Task: estimate the transition-state theory on rev-vdW-DF2//r2SCAN+rVV10 result for the reaction Mo(NMe2)4 → Mo(NMe2)3* + NMe2* (Mo(NMe2)4 = tetrakis(dimethylamido)molybdenum) at a full inhibitor layer of bis(dimethylamino)dimethylsilane (bound by SiMe2(NMe2)2 → SiC4H12N* + C2H6N*; 1.3 per nm²), less one molecule per cell, on bare W(110) (1.48 nm² cell, gas at 10 Pa) (remark: not checked against measurements; the inhibitors move aside, over an unknown barrier; with estimated vibrations).
Answer: log10(r_net / s⁻¹) per site at 150 °C, competing reactions neglected 4.2, log10(r_net / s⁻¹) per site at 250 °C, competing reactions neglected 4.0 and log10(r_net / s⁻¹) per site at 350 °C, competing reactions neglected 3.7

Q: What does transition-state theory on optB88-vdW//r2SCAN+rVV10 give for the reaction RuCp2 → C10H9Ru* + H* (by C-H scission; RuCp2 = bis(cyclopentadienyl)ruthenium) at a full inhibitor layer of acetylacetone (enol) (bound by Hacac → C5H7O2* + ½ H2; 2.7 per nm²), less one molecule per cell, on clean Cu(111) (1.48 nm² cell, gas at 10 Pa) (remark: not checked against measurements; assumes that the H is carried off; the inhibitors move aside, over an unknown barrier; with estimated vibrations)?
A: The log10(r_net / s⁻¹) per site at 150 °C, competing reactions neglected is -4.7, the log10(r_net / s⁻¹) per site at 250 °C, competing reactions neglected is -3.5 and the log10(r_net / s⁻¹) per site at 350 °C, competing reactions neglected is -2.9.

Task: estimate the transition-state theory on optB88-vdW//r2SCAN+rVV10 result for the reaction Ru(cymene)(chd) → Ru(cymene)* + chd (Ru(cymene)(chd) = (1,3-cyclohexadiene)(p-cymene)ruthenium) on amorphous HfO2 with 6.7 OH/nm² (1.19 nm² cell, gas at 10 Pa) (remark: r2SCAN+rVV10 missed its lab check on sticking probabilities; a lower path may exist; crowded by its periodic images; one patch of a glass that a learned potential made; with estimated vibrations).
Answer: log10(r_net / s⁻¹) per site at 150 °C, competing reactions neglected -25.2, log10(r_net / s⁻¹) per site at 250 °C, competing reactions neglected -18.4, log10(r_net / s⁻¹) per site at 350 °C, competing reactions neglected -15.6 and log10(r_net / s⁻¹) per site at 450 °C, competing reactions neglected -13.8

Q: What does transition-state theory on ωB97M-V//r2SCAN+rVV10 give for the reaction [C4H9O3P]H* + Hf(OtBu)4 → [C4H9O3P]Hf(OtBu)3* + tBuOH (Hf(OtBu)4 = tetrakis(tert-butoxo)hafnium) at a full inhibitor layer of butylphosphonic acid (bound by BuPO3H2 + OH* → PC4H10O3* + H2O; 3.4 per nm²), less one molecule per cell, on amorphous SiO2 with 4.1 OH per nm² (1.45 nm² cell, gas at 10 Pa) (remark: not checked against measurements; a chelated product may be lower; an upper limit; one patch of a glass that a learned potential made; the slab has a lower form; with estimated vibrations)?
A: The log10(r_net / s⁻¹) per site at 150 °C, competing reactions neglected is 4.1, the log10(r_net / s⁻¹) per site at 250 °C, competing reactions neglected is 4.0 and the log10(r_net / s⁻¹) per site at 350 °C, competing reactions neglected is 4.0.

Q: What does transition-state theory on optB88-vdW//r2SCAN+rVV10 give for the reaction HfI4 → HfI3* + I* on bare Ru(0001) (1.01 nm² cell, gas at 10 Pa) (remark: r2SCAN+rVV10 missed its lab check on sticking probabilities; other bonds change too; the product can fall back, so it assumes a further step that takes 1 s)?
A: The log10(r_net / s⁻¹) per site at 150 °C, competing reactions neglected is 0.1, the log10(r_net / s⁻¹) per site at 250 °C, competing reactions neglected is 0.1, the log10(r_net / s⁻¹) per site at 350 °C, competing reactions neglected is 0.0 and the log10(r_net / s⁻¹) per site at 450 °C, competing reactions neglected is -0.1.

Task: estimate the transition-state theory on r2SCAN+rVV10 result for the reaction N-H* + MoF6 → N-MoF5* + HF at a full inhibitor layer of acetic acid (bound by AcOH + NH2* → C2H3O2* + NH3; 4.3 per nm²), less one molecule per cell, on amorphous Si3N4 with 4.3 NH2 and 4.3 NH per 100 Å² of surface (1.16 nm² cell, gas at 10 Pa) (remark: not checked against measurements; its edge-sharing tetrahedra may be unusually reactive; one patch of a glass that a learned potential made; the slab has a lower form; with estimated vibrations).
Answer: log10(r_net / s⁻¹) per site at 250 °C, competing reactions neglected -3.2, log10(r_net / s⁻¹) per site at 400 °C, competing reactions neglected -2.5 and log10(r_net / s⁻¹) per site at 550 °C, competing reactions neglected -2.0

Q: What does transition-state theory on HSE06-D3(BJ)//r2SCAN+rVV10 give for the reaction SiMe2(NMe2)2 → SiC6H18N2(H)* (in which the surface's O-H bond parts, with what it took from the surface in brackets; SiMe2(NMe2)2 = bis(dimethylamino)dimethylsilane) on amorphous Ta2O5 with 4.7 OH/nm² (1.27 nm² cell, gas at 10 Pa) (remark: r2SCAN+rVV10 missed its lab check on sticking probabilities; no saddle was found; one patch of a glass that a learned potential made; the product can fall back, so it assumes a further step that takes 1 s; the slab has a lower form)?
A: The log10(r_net / s⁻¹) per site at 150 °C, competing reactions neglected is 3.6, the log10(r_net / s⁻¹) per site at 250 °C, competing reactions neglected is 0.2, the log10(r_net / s⁻¹) per site at 350 °C, competing reactions neglected is -2.2 and the log10(r_net / s⁻¹) per site at 450 °C, competing reactions neglected is -3.9.

Q: What does transition-state theory on rev-vdW-DF2//r2SCAN+rVV10 give for the reaction O-H* + Ru(EtCp)2 → O-Ru(EtCp)* + EtCpH (Ru(EtCp)2 = bis(ethylcyclopentadienyl)ruthenium) at a full inhibitor layer of acetic acid (bound by AcOH + OH* → C2H3O2* + H2O; 5.4 per nm²), less one molecule per cell, on amorphous Al2O3 with 7.2 OH/nm² (1.11 nm² cell, gas at 10 Pa) (remark: not checked against measurements; from a constrained structure, not a true saddle; one patch of a glass that a learned potential made; the reference layer relaxed to a lower form; the slab has a lower form; with estimated vibrations)?
A: The log10(r_net / s⁻¹) per site at 150 °C, competing reactions neglected is -25.6, the log10(r_net / s⁻¹) per site at 250 °C, competing reactions neglected is -21.2 and the log10(r_net / s⁻¹) per site at 350 °C, competing reactions neglected is -18.2.

Task: estimate the transition-state theory on rev-vdW-DF2//r2SCAN+rVV10 result for the reaction HfCp2Me2 → Hf(C5H5)Me2* + C5H5* (HfCp2Me2 = bis(cyclopentadienyl)dimethylhafnium) on bare TiN(100) (1.16 nm² cell, gas at 10 Pa) (remark: this method missed its lab check on sticking probabilities; the product can fall back, so it assumes a further step that takes 1 s).
Answer: log10(r_net / s⁻¹) per site at 150 °C, competing reactions neglected -8.7, log10(r_net / s⁻¹) per site at 250 °C, competing reactions neglected -7.7, log10(r_net / s⁻¹) per site at 350 °C, competing reactions neglected -8.4 and log10(r_net / s⁻¹) per site at 450 °C, competing reactions neglected -9.1

Task: estimate the transition-state theory on optB88-vdW//r2SCAN+rVV10 result for the reaction O-[C5H13O2Si]* + HfCl4 → O-HfCl3* + [C5H13O2Si]Cl* at a full inhibitor layer of trimethoxy(propyl)silane (bound by Si(nPr)(OMe)3 + H* → SiC5H13O2* + CH4O; 2.0 per nm²), less one molecule per cell, on amorphous TiO2 with 4.1 OH/nm² (1.46 nm² cell, gas at 10 Pa) (remark: not checked against measurements; one patch of a glass that a learned potential made; other bonds change too; the product can fall back, so it assumes a further step that takes 1 s; with estimated vibrations).
Answer: log10(r_net / s⁻¹) per site at 150 °C, competing reactions neglected -13.4, log10(r_net / s⁻¹) per site at 250 °C, competing reactions neglected -10.8 and log10(r_net / s⁻¹) per site at 350 °C, competing reactions neglected -9.1

Task: estimate the transition-state theory on HSE06-D3(BJ)//r2SCAN+rVV10 result for the reaction O-H* + MoO2Cl2 → O-MoO2Cl* + HCl at a full inhibitor layer of 3-hexyne (bound by hexyne + H* → C6H11*; 2.7 per nm²) on amorphous MoO3 with an OH density of 4.1 nm⁻², as a model of native Mo oxide (1.46 nm² cell, gas at 10 Pa) (remark: not checked against measurements; from a constrained structure, not a true saddle; one patch of a glass that a learned potential made; the products lie above the transition state; the separated products may be too high; with estimated vibrations).
Answer: log10(r_net / s⁻¹) per site at 250 °C, competing reactions neglected -4.6, log10(r_net / s⁻¹) per site at 400 °C, competing reactions neglected -3.8 and log10(r_net / s⁻¹) per site at 550 °C, competing reactions neglected -3.2

Q: What does transition-state theory on rev-vdW-DF2//r2SCAN+rVV10 give for the reaction Mo(CO)6 → Mo(CO)5* + CO* at a full inhibitor layer of butanoic acid (bound by nPrCOOH → C4H7O* + O* + ½ H2; 3.9 per nm²), less one molecule per cell, on bare Mo(110) (1.54 nm² cell, gas at 10 Pa) (remark: not checked against measurements; a higher saddle may lie on the way; from a constrained structure, not a true saddle; the product can fall back, so it assumes a further step that takes 1 s; with estimated vibrations)?
A: The log10(r_net / s⁻¹) per site at 150 °C, competing reactions neglected is -2.3, the log10(r_net / s⁻¹) per site at 250 °C, competing reactions neglected is -4.8 and the log10(r_net / s⁻¹) per site at 350 °C, competing reactions neglected is -6.4.

Q: What does transition-state theory on optB88-vdW//r2SCAN+rVV10 give for the reaction MoCl5 → MoCl4* + Cl* on bare Ir(111) (1.02 nm² cell, gas at 10 Pa) (remark: r2SCAN+rVV10 missed its lab check on sticking probabilities; the product can fall back, so it assumes a further step that takes 1 s)?
A: The log10(r_net / s⁻¹) per site at 150 °C, competing reactions neglected is 2.0, the log10(r_net / s⁻¹) per site at 250 °C, competing reactions neglected is 1.7, the log10(r_net / s⁻¹) per site at 350 °C, competing reactions neglected is 1.5 and the log10(r_net / s⁻¹) per site at 450 °C, competing reactions neglected is 1.4.

Q: What does transition-state theory on r2SCAN+rVV10 give for the reaction Si-H* + GeCl4 → Si-GeCl3* + HCl on Si(100)-(2×1), with one H on each dimer atom (1.18 nm² cell, gas at 10 Pa) (remark: this method missed its lab check on sticking probabilities; other bonds change too; with estimated vibrations)?
A: The log10(r_net / s⁻¹) per site at 150 °C, competing reactions neglected is -14.6, the log10(r_net / s⁻¹) per site at 250 °C, competing reactions neglected is -11.6, the log10(r_net / s⁻¹) per site at 350 °C, competing reactions neglected is -9.5 and the log10(r_net / s⁻¹) per site at 450 °C, competing reactions neglected is -7.9.

Task: estimate the transition-state theory on ωB97M-V//r2SCAN+rVV10 result for the reaction [C2H3O2]* + Zr(NMe2)4 → NMe2* + [C2H3O2]Zr(NMe2)3* (Zr(NMe2)4 = tetrakis(dimethylamido)zirconium) at a full inhibitor layer of acetic acid (bound by AcOH + OH* → C2H3O2* + H2O; 4.5 per nm²), less one molecule per cell, on monoclinic ZrO2(-111), hydroxylated (4.5 bridging OH per nm²) (1.33 nm² cell, gas at 10 Pa) (remark: not checked against measurements; from a constrained structure, not a true saddle; in the adsorbed product the ligand only bridges to the surface; the constraint may raise the top; the product can fall back, so it assumes a further step that takes 1 s; with estimated vibrations).
Answer: log10(r_net / s⁻¹) per site at 150 °C, competing reactions neglected -11.1, log10(r_net / s⁻¹) per site at 250 °C, competing reactions neglected -13.1 and log10(r_net / s⁻¹) per site at 350 °C, competing reactions neglected -14.4

Task: estimate the transition-state theory on r2SCAN+rVV10 result for the reaction RuCp2 → C10H9Ru* + H* (by C-H scission; RuCp2 = bis(cyclopentadienyl)ruthenium) on clean Pt(111) (1.07 nm² cell, gas at 10 Pa) (remark: this method missed its lab check on sticking probabilities; a higher saddle may lie on the way; assumes that the H is carried off; crowded by its periodic images; its electronic state is in doubt; the adsorbed molecule has a nearly broken bond; with estimated vibrations).
Answer: log10(r_net / s⁻¹) per site at 150 °C, competing reactions neglected 4.1, log10(r_net / s⁻¹) per site at 250 °C, competing reactions neglected 4.2, log10(r_net / s⁻¹) per site at 350 °C, competing reactions neglected 4.1 and log10(r_net / s⁻¹) per site at 450 °C, competing reactions neglected 4.1